DFT results

When Na2AgP [Cmcm] is calculated with r2SCAN+rVV10, the shear modulus is 21 GPa and the Young's modulus is 52 GPa.